First-principles data

| formula | symmetry | theory | remark | E_f [eV/atom] |
|---|---|---|---|---|
| HfSi7C8 | Pm | TPSS | doubtful: it includes the strain energy of another functional's geometry | -0.25 |
| LiMgAuSn | F-43m | r2SCAN | - | -0.42 |
| In3As2Sb | P2/m | PET-MAD-S 1.6 (machine-learned potential) | - | -0.09 |
| niobium monophosphide (NbP) | Fm-3m | LDA | doubtful: the pseudopotential, basis or grid may have caused an error | -0.67 |